Q: What does DD-PBE0 on HSE06 geometries give for a Cl–Al defect pair (Cl_C–Al_Si) in 4H-silicon carbide (4H polytype, charge -1, spin 1/2, on the hexagonal site of C and the quasi-cubic site of Si, about C1 symmetry, nucleus: Si with 4 C at 1.88 to 1.90 Å and 1 Si at 2.63 Å, 2.63 Å from the atom with the most spin) (remark: the isotropic part lacks core polarization)?
A: The ²⁹Si isotropic hyperfine coupling constant is -14.6 MHz and the anisotropic HF interaction constant b for ²⁹Si (defined by A∥ = a + 2b) is -1.36 MHz.